formula	space group	case	theory	lowest optical phonon at the zone centre (negative if imaginary) [cm⁻¹]	mean electronic relative permittivity	long-wavelength refractive index (mean over directions)
gamma-P3N5	Imm2	at 2 GPa	GGA-PBEsol	260.1	5.376	2.319